Simulation summary

TiAl(101) deposited on Sr₃SiO(100) by r2SCAN+rVV10 with HSE06 band edges (remark: this method failed a lab check: a barrier's change between two metals on one substrate) -> n-type barrier height 0.850 eV, p-type barrier height -0.167 eV